First-principles data

BLYP run on Cd₂SeTe [P3m1], Mg_Cd (next to 1 Se and 3 Te), 1 in every 16 substituted (remark: doubtful: it includes the strain energy of another functional's geometry) finished: energy of substitution = -1.30 eV
SOGGA run on Ni₅Co₃ [Cmmm], Au_Ni (site 3 of 3), 1 in every 20 substituted (remark: doubtful: it includes the strain energy of another functional's geometry) finished: energy of substitution = 0.76 eV
HSE06 hybrid DFT run on MgCdS2 [P3m1], Ag substituting for Cd (site 2 of 3), 1 in 9 (remark: doubtful: it includes the strain energy of another functional's geometry) finished: energy of substitution = 2.54 eV
HSE06 hybrid DFT run on Si₈Ge₃Sn₅ [P1], Pb_Si (site 5 of 8), 1 in every 16 substituted (remark: doubtful: it includes the strain energy of another functional's geometry) finished: energy of substitution = 0.88 eV
optPBE-vdW run on Zr₆N [C2/m], As_N, 1 in every 4 substituted (remark: doubtful: it includes the strain energy of another functional's geometry) finished: energy of substitution = 3.56 eV
r2SCAN meta-GGA run on Ag4TeO4S [P213], C substituting for S, 1 in 4 finished: energy of substitution = 4.18 eV
r2SCAN+SOC run on TaSi₃C₄ [Amm2], Sc_Ta, 1 in every 4 substituted (remark: doubtful: it includes the strain energy of another functional's geometry) finished: energy of substitution = -1.54 eV
OFR2 run on Au₂YMg [Fm3̄m], Ni_Au, 1 in every 16 substituted (remark: doubtful: it includes the strain energy of another functional's geometry) finished: energy of substitution = 1.26 eV
AM05 run on magnesium metasilicate post-perovskite [Cmcm], Br_O (site 2 of 2), 1 in every 36 substituted (remark: doubtful: it includes the strain energy of another functional's geometry) finished: energy of substitution = 9.81 eV
optPBE-vdW run on Pd₁₂Zr₃Sc [P4/mmm], In_Pd (site 4 of 5), 1 in every 24 substituted (remark: doubtful: it includes the strain energy of another functional's geometry) finished: energy of substitution = 1.83 eV
HSE06 hybrid DFT run on Mo₂NaRb₃O₈ [P3̄m1], W_Mo, 1 in every 6 substituted (remark: doubtful: it includes the strain energy of another functional's geometry) finished: energy of substitution = -0.60 eV
r2SCAN meta-GGA run on Al₅Mn [P2₁/m], Pb_Al (site 4 of 4), 1 in every 30 substituted finished: energy of substitution = 1.30 eV